Formula & Space group & Case & Functional & Remark & Result \\
\hline
intermetallic AgCu$_6$ & R$\bar{3}$, rhombohedral & (11$\bar{2}$0) slab, 3.4 Å thick film & TM & - & D(E) averaged from about 0.2 eV below to about 0.2 eV above E$_F$ 0.309 states/eV per atom \\
intermetallic MoCr & Cmmm, orthorhombic & (010) slab, 8.5 Å thick film & PBEsol & - & D(E) averaged from about 0.2 eV below to about 0.2 eV above E$_F$ 1.074 states/eV per atom \\
iridium germanide IrGe & Pnma, orthorhombic & (100) slab, 13.9 Å thick film & HISS+SOC & - & D(E) averaged from about 0.2 eV below to about 0.2 eV above E$_F$ 0.361 states/eV per atom \\
intermetallic Fr$_3$Bi & - & (110)-oriented film, approximately 10 Å thick, with Li on the outermost Fr sites & r2SCAN & doubtful & D(E) averaged from about 0.2 eV below to about 0.2 eV above E$_F$ 0.568 states/eV per atom \\
intermetallic Zn$_2$InAl$_2$ & I4/mmm, tetragonal & - & r2SCAN & - & D(E) averaged from about 0.2 eV below to about 0.2 eV above E$_F$ 0.240 states/eV per atom \\
hafnium niobium nitride HfNbN$_2$ & Pbcm, orthorhombic & (110) slab, 8.0 Å thick film & r²SCAN+SOC & - & D(E) averaged from about 0.2 eV below to about 0.2 eV above E$_F$ 0.453 states/eV per atom \\
AuZn2Ga & P4/mmm & - & HSE12 & - & D(E) averaged from about 0.2 eV below to about 0.2 eV above E$_F$ 0.206 states/eV per atom; ⟨v$_F$⟩ 12.53 10⁵ m/s \\
PtPd2Au & R-3m & (10-10) surface, 8.0 Å film & HSE06 & - & D(E) averaged from about 0.2 eV below to about 0.2 eV above E$_F$ 0.739 states/eV per atom \\
intermetallic Hf$_2$CuGa$_2$ & P4/mbm, tetragonal & (100) slab, 6.3 Å thick film & BEEF-vdW & doubtful & D(E) averaged from about 0.2 eV below to about 0.2 eV above E$_F$ 0.874 states/eV per atom \\
intermetallic TaNb$_2$ & I4/mmm, tetragonal & (001) slab, 19.7 Å thick film & HSE06 & - & D(E) averaged from about 0.2 eV below to about 0.2 eV above E$_F$ 0.969 states/eV per atom \\
intermetallic MgY$_2$Cu$_2$ & P4/mbm, tetragonal & (100) slab, 7.6 Å thick film & PBEsol & doubtful & D(E) averaged from about 0.2 eV below to about 0.2 eV above E$_F$ 0.773 states/eV per atom \\
Sr2MgNiIn6 & P-3m1 & (10-10) surface, 6.0 Å film & PBEsol & doubtful & D(E) averaged from about 0.2 eV below to about 0.2 eV above E$_F$ 0.665 states/eV per atom \\